According to r2SCAN+rVV10, an inhibitor layer of butyltrihydroxysilane (bound by Si(nBu)(OH)3 + H* → SiC4H11O2* + H2O) on amorphous SiO2 with 4.1 OH per nm² (1.45 nm² cell, 0.7 molecules per nm²) (remark: one patch of a glass that a learned potential made; the slab has a lower form) has a fraction of the surface covered by the molecules' van der Waals spheres of 0.29, a diameter of the widest opening of 8.0 Å and a mean height of the molecules' top atoms above the surface of 3.0 Å.